First-principles data

With r²SCAN, we obtain for GaCuNiBa in R3m, No. 160 an absorption cross section per unit volume of a small sphere in water from 400 to 700 nm of 29 μm²/μm³ and an absorption cross section per unit volume of a small sphere in water from 700 to 1350 nm of 6.7 μm²/μm³.
Calculations on Hf2Pd9Al in P4/mmm with r²SCAN yield an absorption cross section per unit volume of a small sphere in water from 400 to 700 nm of 8.7 μm²/μm³ and an absorption cross section per unit volume of a small sphere in water from 700 to 1350 nm of 2.4 μm²/μm³.
With r²SCAN, we obtain for Rh4BaGe6 in I-42m, No. 121 an absorption cross section per unit volume of a small sphere in water from 400 to 700 nm of 10 μm²/μm³ and an absorption cross section per unit volume of a small sphere in water from 700 to 1350 nm of 3.4 μm²/μm³.
With r²SCAN, we obtain for Ga2Pd2Y in I4/mmm, No. 139 an absorption cross section per unit volume of a small sphere in water from 400 to 700 nm of 32 μm²/μm³ and an absorption cross section per unit volume of a small sphere in water from 700 to 1350 nm of 4.0 μm²/μm³.
With r²SCAN, we obtain for ReMo4V5 in P4/mmm, No. 123 an absorption cross section per unit volume of a small sphere in water from 400 to 700 nm of 10 μm²/μm³ and an absorption cross section per unit volume of a small sphere in water from 700 to 1350 nm of 4.0 μm²/μm³.
With r²SCAN, we obtain for RuMn3Sc2 in P6_3/mmc, No. 194 an absorption cross section per unit volume of a small sphere in water from 400 to 700 nm of 14 μm²/μm³ and an absorption cross section per unit volume of a small sphere in water from 700 to 1350 nm of 4.0 μm²/μm³.
Calculations on AuZnAl in F-43m with r²SCAN yield an absorption cross section per unit volume of a small sphere in water from 400 to 700 nm of 32 μm²/μm³ and an absorption cross section per unit volume of a small sphere in water from 700 to 1350 nm of 1.2 μm²/μm³.
With r²SCAN, we obtain for Sc4SbAsSe2 in P2/m an absorption cross section per unit volume of a small sphere in water from 400 to 700 nm of 14 μm²/μm³ and an absorption cross section per unit volume of a small sphere in water from 700 to 1350 nm of 13 μm²/μm³.